| Formula | Symmetry | System | Method | Remark | Result |
|---|---|---|---|---|---|
| orthorhombic copper zinc silicon sulfide | - | Cd<sub>Si</sub>, 1 of 4 replaced | rMS-RPBEl | doubtful: it includes the strain energy of another functional's geometry | substitution energy 1.76 eV |
| ScPd5S | P4/mmm | neutral S vacancy, 28-atom cell | r²SCAN | - | density of states within about 0.4 eV of the Fermi level 0.355 states/eV per atom |
| copper germanium selenide (Cu<sub>2</sub>GeSe<sub>3</sub>) | Cmc2<sub>1</sub> | (110) slab, film thickness 11.7 Å | LDA+U | - | electron affinity 4.70 eV |
| inverse trirutile Cr<sub>2</sub>TeO<sub>6</sub> | - | (001) slab, film thickness 18.3 Å | HSE | - | ionization energy 8.35 eV |
| YbNiGa | Pnma | - | r²SCAN | - | lattice constant a 6.807 Å; lattice constant b 4.233 Å; lattice constant c 7.244 Å; density 9.593 g/cm³; mean distance to the nearest neighbour 2.609 Å; shortest distance between two atoms 2.488 Å |
| CaIrO3-type magnesium metagermanate | - | Co<sub>Ge</sub>, 1 of 6 replaced | r²SCAN | doubtful: the cell isn't fully relaxed | substitution energy 2.18 eV |
| scandium(III) telluride (Sc<sub>2</sub>Te<sub>3</sub>) | R-3 | (11-20) slab, film thickness 14.1 Å | HSE | - | computed smallest direct gap 1.231 eV |
| Cu<sub>2</sub>HgGeSSe<sub>3</sub> | Cm | (010) slab, film thickness 4.0 Å | HSE12s | doubtful: it includes the strain energy of another functional's geometry | surface energy 0.36 J/m2 |